DFT results

Q: What does HSE03 give for TaVFe2P2 (space group Pmn21, No. 31)?
A: The calculated E_g is 0.0 eV.

Q: What does MS-B86bl give for Hf6ZrTiN2 (space group Fm-3m, No. 225)?
A: The calculated E_g is 0.0 eV.

Task: estimate the vdW-DF2 result for Br substituting for Te in Cs2PdSeTe (space group Cm) (1 in 7) (remark: doubtful: it includes the strain energy of another functional's geometry).
Answer: energy of substitution -0.8 eV

Q: What does HSEsol give for an isolated sheet of Te2Se (space group R3m, No. 160) (2-layer-thick film)?
A: The calculated E_g is 0.6 eV.

Q: What does LDA give for In4SbTe3 (space group I4/mmm, No. 139)?
A: The near-Fermi-level density of states (DOS, window half-width ≈ 0.2 eV) is 0.355 states/eV per atom.

Q: What does r²SCAN give for Ca2BiAs (space group P4/mmm, No. 123)?
A: The ΔE_f is -1.0 eV/atom.

Q: What does r²SCAN give for a substitutional P impurity at the S site (site 6 of 8) in ordered Cd0.125Zn0.875S (space group Pm, No. 6) (1-in-16 replacement) (remark: doubtful)?
A: The net spin magnetisation per cell is 0.333 μB and the maximum atom-resolved spin moment is 0.115 μB.

Q: What does PET-MAD-S 1.6 (machine-learned potential) give for Rb2Al2Se3S (space group P1, No. 1)?
A: The average volume per atom is 31 Å3/atom.

Q: What does r²SCAN give for an ordered Sc0.5Al0.5N(11-20) slab (space group P3m1, No. 156) (5.0 Å thick)?
A: The ionisation energy is 4.5 eV.

Task: estimate the r²SCAN result for a BaIn2Te4(101) slab (space group P4/nbm, No. 125) (10.9 Å thick).
Answer: calculated E_g 1.3 eV

Q: What does r2SCAN+D3(BJ)-ATM give for a neutral vacant Ca site (4-fold site) in Ca3Pd2 (space group P4/mbm, No. 127) (30-atom supercell)?
A: The near-Fermi-level density of states (DOS, window half-width ≈ 0.4 eV) is 0.437 states/eV per atom.

Q: What does r²SCAN give for a neutral vacant Mg site in MgZr3C2 (space group P63/mmc, No. 194) (36-atom supercell)?
A: The mean outward relaxation of the nearest neighbours around the defect is 0.002 Å and the largest displacement of a host atom is 0.033 Å.